{"compound": "Ni2MnW3C", "space_group": "Fd-3m", "method": "DFT-PBE", "unit-cell parameter a [Å]": 11.13}
{"compound": "NbBSn2", "space_group": "R3m", "method": "PET-OMat-S (machine-learned potential)", "E_f [eV atom⁻¹]": 0.21}
{"compound": "MnCdCl4", "system": "isolated sheet, in-plane uniaxial ε = +1%, ⊥ shortest lattice translation", "method": "PBE+U", "EA [eV]": 3.64}
{"compound": "ZnMnS2", "space_group": "Cm", "system": "+0.75% (001) biaxial strain", "method": "PET-OMat-S (machine-learned potential)", "strain energy per atom [meV per atom]": 0.886, "mean biaxial stress (tension positive) [GPa]": 0.870}
{"compound": "InGaMgO4", "space_group": "R3m", "system": "+0.5% uniaxial strain along [0001]", "method": "DFT-PBEsol", "strain energy per atom [meV per atom]": 0.122, "axial stress under uniaxial loading (tensile positive) [GPa]": 0.853}
{"compound": "AlBN2", "space_group": "P-6m2", "system": "P = 1.5 GPa", "method": "PET-MAD-S 1.6+D3(BJ) (machine-learned potential)", "minimum optical phonon frequency ω_min at the Γ point (imaginary modes negative) [cm⁻¹]": -238.9}
{"compound": "RuCo", "space_group": "P3m1", "system": "-1% biaxial strain in the (0001) plane", "method": "DFT-PBEsol", "DOS near EF (about ±0.2 eV) [states/eV per atom]": 1.084, "electron spin polarization in an energy window around EF [%]": 0.22, "maximum local spin moment [μB]": 1.422, "strain energy per atom [meV per atom]": 4.604, "mean biaxial stress (tension positive) [GPa]": -6.292}
{"compound": "Sn", "space_group": "P6_3/mmc", "method": "DFT-PBEsol", "remark": "doubtful", "mass density [g/cc]": 5.656, "lab value": "Sn (A5, I41/amd): density = 7.3 g/cm³ (298 K)"}